Q: What does r2SCAN give for manganese at the Σ5 (210)[001] symmetric tilt grain boundary in fcc rhodium (one solute per 0.81 nm² of GB, occupying the most loosely packed Rh site) (remark: this method missed its lab check)?
A: The solute segregation energy, referenced to a substitutional site in bulk Rh (negative values favour segregation) is -0.10 eV.